According to PBE, rhombohedral Fe4 O3 S3 in #155 (pressure: 5 GPa) (remark: not the ground state) has a ΔV/V of -9.574 %. According to PBEsol, rhombohedral Ba1 Hf1 N2 in #160 (biaxial ε∥ = +1.2%, (0001) plane) has a lattice parameter along the a axis of 3.679 Å, a lattice constant c of 20.18 Å, a ρ_calc of 7.242 g/cc, a mean nearest-neighbour (NN) spacing of 2.135 Å, a distance from barium to the closest atom in its first coordination shell of 2.497 Å and a maximum first-shell Ba–neighbour separation r_max of 2.497 Å. According to PBE, orthorhombic K1 Rb1 Sb1 V1 in #57 has a computed E_CBM − E_VBM over the mesh k-points only (may exceed the true Eg, taken as 0 if below 0.1 eV) of 0.00 eV. According to SCAN, a sheet of WMoSe4 (+1% biaxial strain in its plane) has an electron affinity (EA) of 4.0 eV. According to r2SCAN, orthorhombic Ge1 O2 in #20 has a ρ_calc of 3.563 g/cc, a mean nearest-neighbour (NN) spacing of 1.734 Å, a lattice parameter along the a axis of 5.031 Å, a unit-cell edge length b of 9.031 Å, a lattice constant c of 8.586 Å and a mean Ge-site bond distance (CN = 4) of 1.741 Å. In the lab, Ge1 O2 (amorphous, vitreous) shows a density of 3.637 g/cm³ (298 K). At the PBE level, monoclinic O8 Si3 Sn1 in #12 (sheared by +1.5% between the [100] and [010] axes) shows a conduction-band effective mass of 0.35 m₀. At the PBE level, rhombohedral Ga1 O3 Sc1 in #155 (pressure: 16 GPa) shows a computed band gap of 4.2 eV. At the MACE-MPA-0 (machine-learned potential) level, monoclinic Ag1 Cr2 Cu1 Se4 in #8 ((001) plane strained biaxially by +3%, remaining dimensions unchanged) shows an E_strain of 17.87 meV/atom and a mean in-plane normal stress in the tension-positive convention of 4.295 GPa. According to PBEsol, tetragonal Co1 Cu1 Pt1 in #107 (remark: doubtful: it includes the strain energy of another functional's geometry) has a ΔHf of 0.0 eV per atom. According to MACE-MPA-0 (machine-learned potential), tetragonal Co3 Fe4 Pd1 in #123 has an isotropic shear modulus μ (Hill approximation) of 74.35 GPa, a polycrystalline Young's modulus (Hill) of 196.9 GPa, an elastic tensor component C11 of 254.1 GPa, an elastic tensor component C12 of 132.3 GPa, an elastic tensor component C13 of 171.2 GPa and an elastic tensor component C33 of 225.6 GPa. According to LDA, trigonal As1 Ga1 In1 Sb1 in #156 has a ρ_calc of 5.731 g/cc, a mean nearest-neighbour (NN) spacing of 2.581 Å, a lattice parameter along the a axis of 4.246 Å, a lattice constant c of 7.076 Å and a mean Sb-site bond distance (CN = 4) of 2.688 Å. At the PET-MAD-S 1.6 (machine-learned potential) level, tetragonal Ge1 S1 Se1 Sn1 in #123 shows a wavenumber of the lowest-lying optical phonon at the Brillouin zone centre (negative if imaginary) of -168.9 cm-1. At the EAM (force field) level, ZrCo2 in Fd-3m shows a polycrystalline longitudinal sound velocity of 5.451 km/s, a transverse acoustic velocity vT in polycrystalline form of 2.771 km/s and a Debye temperature (elastic) of 384.7 K. When it is measured, the Debye temperature is 420 K (from elastic constants). At the revPBE level, Tl2N2O3S3 in Pm (on the lattice of Cs2N2O3S3) shows a computed min. direct gap of 1.083 eV. According to LDA, orthorhombic As1 O6 Pb2 Ta1 in #38 (at the lattice parameters of Pb2SbTaO6) has a conduction-band effective mass of 0.59 m₀. According to PET-OMAD-S (machine-learned potential), rhombohedral Hg1 Li4 Rh2 Si1 in #160 has an isotropic shear modulus μ (Hill approximation) of 28.79 GPa, a polycrystalline Young's modulus (Hill) of 77.93 GPa, an elastic tensor component C11 of 154.6 GPa, an elastic tensor component C12 of 70.40 GPa, an elastic tensor component C13 of 48.73 GPa and an elastic tensor component C33 of 154.0 GPa.